With PBEsol, we obtain for YNiGe [Pnma, no. 62] a volumetric mass density of 7.10 g/cm^3 and a density of states at the Fermi level of 0.59 per eV per atom. With HSE06, we obtain for HgCd<sub>2</sub>ZnSe<sub>4</sub> [I-42m, no. 121] a computed bandgap of 1.18 eV.